First-principles data

[DFT-r2SCAN] NiAs-type BeTe: hyperbolic bandwidth = 0.00 eV, CIE 1976 a,b chroma = 15, L* = 79, colour coordinate a* = -11, CIELAB yellow-blue coordinate b* = 11, plasma energy (minimum over polarisation directions) = 2.10 eV
[DFT-r2SCAN] Re3W6Ti (R-3m, no. 166): hyperbolic bandwidth = 0.00 eV, CIE 1976 a,b chroma = 2, L* = 77, colour coordinate a* = 2, CIELAB yellow-blue coordinate b* = 0.0, plasma energy (minimum over polarisation directions) = 4.14 eV
[DFT-r2SCAN] Cd4Mg2Ba (Pnma, no. 62): hyperbolic bandwidth = 0.00 eV, CIE 1976 a,b chroma = 2, L* = 86, colour coordinate a* = 1, CIELAB yellow-blue coordinate b* = -1, plasma energy (minimum over polarisation directions) = 2.17 eV
[DFT-r2SCAN] Ca2Al3Zr14N19 (R3m): hyperbolic bandwidth = 0.00 eV, CIE 1976 a,b chroma = 25, L* = 78, colour coordinate a* = -3, CIELAB yellow-blue coordinate b* = 25, plasma energy (minimum over polarisation directions) = 0.05 eV
[DFT-r2SCAN] Ta2Zn3Al14Ge (P4/nmm): hyperbolic bandwidth = 0.00 eV, CIE 1976 a,b chroma = 2, L* = 88, colour coordinate a* = 2, CIELAB yellow-blue coordinate b* = 1, plasma energy (minimum over polarisation directions) = 1.77 eV
[DFT-r2SCAN] Bi3Li4 (P4/mmm, no. 123): hyperbolic bandwidth = 0.00 eV, CIE 1976 a,b chroma = 39, L* = 89, colour coordinate a* = -7, CIELAB yellow-blue coordinate b* = 39, plasma energy (minimum over polarisation directions) = 5.51 eV
[r²SCAN+rVV10] Pd4Mg3YGeSb3 (P-43m, no. 215): hyperbolic bandwidth = 0.00 eV, CIE 1976 a,b chroma = 24, L* = 53, colour coordinate a* = 15, CIELAB yellow-blue coordinate b* = -18, plasma energy (minimum over polarisation directions) = 4.16 eV
[DFT-r2SCAN] Li2PtIn (P63/mmc): hyperbolic bandwidth = 0.00 eV, CIE 1976 a,b chroma = 11, L* = 82, colour coordinate a* = -1, CIELAB yellow-blue coordinate b* = 11, plasma energy (minimum over polarisation directions) = 4.95 eV
[DFT-r2SCAN] Hf2Mg3N4 (R-3m, no. 166): hyperbolic bandwidth = 0.07 eV, CIE 1976 a,b chroma = 14, L* = 45, colour coordinate a* = 10, CIELAB yellow-blue coordinate b* = -9, plasma energy (minimum over polarisation directions) = 1.48 eV
[r²SCAN+rVV10] Th2SBr2 (R-3m): hyperbolic bandwidth = 0.78 eV, CIE 1976 a,b chroma = 17, L* = 65, colour coordinate a* = 17, CIELAB yellow-blue coordinate b* = 3, plasma energy (minimum over polarisation directions) = 0.27 eV
[DFT-r2SCAN] Cu9Zn7Ga2 (P-31m): hyperbolic bandwidth = 0.00 eV, CIE 1976 a,b chroma = 4, L* = 77, colour coordinate a* = 3, CIELAB yellow-blue coordinate b* = -2, plasma energy (minimum over polarisation directions) = 8.50 eV
[DFT-r2SCAN] Mg3YSi4 (Amm2, no. 38): hyperbolic bandwidth = 0.00 eV, CIE 1976 a,b chroma = 2, L* = 76, colour coordinate a* = 0.00, CIELAB yellow-blue coordinate b* = -2, plasma energy (minimum over polarisation directions) = 3.26 eV